r2SCAN run on MoZr3Nb2N6 (P-6m2), using the HfZr3Nb2N6 cell parameters finished: mean distance to the closest neighbouring atom = 2.238 Å, average Mo-site bond length (6 nearest neighbors) = 2.202 Å
r2SCAN run on SrNbNO2 (P4mm), +3% shear, axes [100] and [001] finished: mean distance to the closest neighbouring atom = 2.046 Å, shortest N–X distance (X in the first shell) = 1.799 Å, longest N bond length in the first coordination shell = 1.799 Å
r2SCAN run on Ag2CdSnSe4 (I-42m), +4.5% equibiaxial strain in (110), other strain components zero finished: mean distance to the closest neighbouring atom = 2.657 Å, shortest Cd–X distance (X in the first shell) = 2.727 Å, longest Cd bond length in the first coordination shell = 2.784 Å
r2SCAN run on ordered In0.25Al0.5Ga0.25As0.5Sb0.5 (Pm), +1.5% equibiaxial strain in (010), other strain components zero finished: mean distance to the closest neighbouring atom = 2.562 Å, shortest As–X distance (X in the first shell) = 2.462 Å, longest As bond length in the first coordination shell = 2.648 Å
r2SCAN run on TaIrRhIn (I-4m2), using the ZrIrRhIn cell parameters finished: mean distance to the closest neighbouring atom = 2.820 Å, average Ta-site bond length (12 nearest neighbors) = 2.906 Å
r2SCAN run on GaSiO3 (P-31m), +0.75% shear, axes [0001] and [11-20] finished: mean distance to the closest neighbouring atom = 1.801 Å, shortest O–X distance (X in the first shell) = 1.774 Å, longest O bond length in the first coordination shell = 1.911 Å
r2SCAN run on Ta4Au (Fmmm), -3% equibiaxial strain in (010), other strain components zero finished: mean distance to the closest neighbouring atom = 2.757 Å, shortest Ta–X distance (X in the first shell) = 2.754 Å, longest Ta bond length in the first coordination shell = 3.329 Å
r²SCAN+rVV10 run on MnSnS4 (P2/m), +3% shear, axes [010] and [001] finished: mean distance to the closest neighbouring atom = 2.402 Å, shortest Sn–X distance (X in the first shell) = 2.516 Å, longest Sn bond length in the first coordination shell = 2.560 Å
r2SCAN run on Mg8Cu2AlZn (P422), +1% uniaxial strain along [001], other dimensions held finished: mean distance to the closest neighbouring atom = 2.712 Å, shortest Mg–X distance (X in the first shell) = 2.769 Å, longest Mg bond length in the first coordination shell = 3.565 Å
HSE06 run on Sr2MgSe3 (Immm), using the Ca2MgSe3 cell parameters finished: mean distance to the closest neighbouring atom = 2.818 Å, average Sr-site bond length (6 nearest neighbors) = 2.961 Å
r2SCAN run on chalcopyrite MgSiN2 (I-42d), +3% biaxial strain in the (001) plane, other dimensions held finished: mean distance to the closest neighbouring atom = 1.869 Å, shortest Si–X distance (X in the first shell) = 1.774 Å, longest Si bond length in the first coordination shell = 1.774 Å
PBEsol run on RbVTe3 (C2221), using the CsVTe3 cell parameters finished: mean distance to the closest neighbouring atom = 2.783 Å, average Rb-site bond length (12 nearest neighbors) = 3.903 Å